Computed values

- AlF3 adsorbed on W(110): rev-vdW-DF2 nearest surface W distance from adsorbate Al 2.73 Å, nearest surface W distance from adsorbate F 2.22 Å, longest Al–F bond in the adsorbed species 1.78 Å
- AlMe2Cl adsorbed on bare tetragonal W2N(001), of the β-Mo2N type, coverage 0.68 per nm², intact: r2SCAN+rVV10 (remark: the surface is metastable, as it has a lower form) minimum Al-W distance between adsorbate Al and surface W 2.58 Å, minimum Cl-W distance between adsorbate Cl and surface W 2.54 Å, minimum C-W distance between adsorbate C and surface W 2.30 Å, largest Al-C bond length change upon adsorption 0.334 Å, largest Al-Cl bond length change upon adsorption 0.280 Å, largest C-H bond length change upon adsorption 0.026 Å
- AlMe3 adsorbed on bare WC(0001), ending in W, molecularly adsorbed at 1.14 per nm²: rev-vdW-DF2 (remark: at best metastable, as a reacted form is lower in r2SCAN+rVV10) minimum Al-W distance between adsorbate Al and surface W 2.73 Å